According to r²SCAN+rVV10, triclinic C₁₂H₂₄Cl₄CuN₆O₈S₂ (P1̄) has a mean Bader basin volume (N) of 15.5 Å³, a mean Bader basin volume (H) of 3.4 Å³, a mean Bader basin volume (Cu) of 10.6 Å³, a mean Bader basin volume (C) of 9.3 Å³, a mean Bader basin volume (O) of 16.9 Å³ and a mean Bader basin volume (S) of 5.1 Å³.

According to r2SCAN, rhombohedral MgAgAu₄Zn₂ (R3̄m) has a mean Bader basin volume (Mg) of 5.3 Å³, a mean Bader basin volume (Ag) of 15.4 Å³, a mean Bader basin volume (Au) of 21.8 Å³ and a mean Bader basin volume (Zn) of 12.1 Å³.

According to r²SCAN+U, tetragonal ZnIn₂CrF₆ (I4/mmm) has a mean Bader basin volume (Zn) of 8.5 Å³, a mean Bader basin volume (In) of 24.2 Å³, a mean Bader basin volume (Cr) of 10.4 Å³ and a mean Bader basin volume (F) of 13.3 Å³.

At the r2SCAN level, La2HfVN5 (Cmc21) shows a mean Bader basin volume (La) of 18.5 Å³, a mean Bader basin volume (Hf) of 11.0 Å³, a mean Bader basin volume (V) of 7.8 Å³ and a mean Bader basin volume (N) of 14.7 Å³.

At the r2SCAN level, trigonal Y₂ZrIr₃ (P3̄m1) shows a mean Bader basin volume (Y) of 13.4 Å³, a mean Bader basin volume (Zr) of 13.2 Å³ and a mean Bader basin volume (Ir) of 25.2 Å³.

At the r2SCAN level, cubic SrCaMgIn (F4̄3m) shows a mean Bader basin volume (Sr) of 22.3 Å³, a mean Bader basin volume (Ca) of 17.4 Å³, a mean Bader basin volume (Mg) of 34.3 Å³ and a mean Bader basin volume (In) of 52.8 Å³.

At the r2SCAN level, rhombohedral Ba₄LuRe₂O₁₂ (R3̄m) shows a mean Bader basin volume (Ba) of 22.0 Å³, a mean Bader basin volume (Lu) of 11.3 Å³, a mean Bader basin volume (Re) of 8.9 Å³ and a mean Bader basin volume (O) of 13.0 Å³.

At the r2SCAN level, tetragonal SrCa₂Mg (P4/mmm) shows a mean Bader basin volume (Sr) of 34.6 Å³, a mean Bader basin volume (Ca) of 34.0 Å³ and a mean Bader basin volume (Mg) of 59.3 Å³.

According to r2SCAN, orthorhombic Ho₃CrB₇ (Cmcm) has a mean Bader basin volume (Ho) of 14.3 Å³, a mean Bader basin volume (Cr) of 9.6 Å³ and a mean Bader basin volume (B) of 10.4 Å³.

At the r2SCAN level, cubic ordered Zr₀.₅Ti₀.₅W₂ (F4̄3m) shows a mean Bader basin volume (Zr) of 14.1 Å³, a mean Bader basin volume (Ti) of 11.3 Å³ and a mean Bader basin volume (W) of 20.4 Å³.

According to r2SCAN, rhombohedral MgSiF₆ (R3̄) has a mean Bader basin volume (Mg) of 4.5 Å³, a mean Bader basin volume (Si) of 2.3 Å³ and a mean Bader basin volume (F) of 13.8 Å³.

According to r2SCAN, monoclinic Ti₇In₅ (C2/m) has a mean Bader basin volume (Ti) of 15.0 Å³ and a mean Bader basin volume (In) of 25.1 Å³.

At the r2SCAN level, monoclinic YMn₈Fe₄ (Cm) shows a mean Bader basin volume (Y) of 14.9 Å³, a mean Bader basin volume (Mn) of 14.1 Å³ and a mean Bader basin volume (Fe) of 14.5 Å³.

At the r2SCAN level, orthorhombic ordered Mg₀.₅Cd₀.₅S (Pna2₁) shows a mean Bader basin volume (Mg) of 6.4 Å³, a mean Bader basin volume (Cd) of 20.4 Å³ and a mean Bader basin volume (S) of 34.6 Å³.

According to r2SCAN, Pd7CuAg4 (P-3m1) has a mean Bader basin volume (Pd) of 15.9 Å³, a mean Bader basin volume (Cu) of 11.8 Å³ and a mean Bader basin volume (Ag) of 15.4 Å³.

According to r2SCAN, tetragonal YMg₄Au₂ (P4₂/mnm) has a mean Bader basin volume (Y) of 18.0 Å³, a mean Bader basin volume (Mg) of 9.0 Å³ and a mean Bader basin volume (Au) of 48.2 Å³.